With rVV10, we obtain for Pd_Se (site 1 of 2) in gamma-InSe (doped with 25% palladium) a computed gap between filled and empty levels of 0.000 eV.